DFT results

ordered Mo$_{0.5}$W$_{0.5}$O$_3$ (P$\bar{1}$); DFT (LDA) (remark: doubtful: it includes the strain energy of another functional's geometry); energy of mixing from WO3 and MoO3 in the P21/c structure 5.615 meV/atom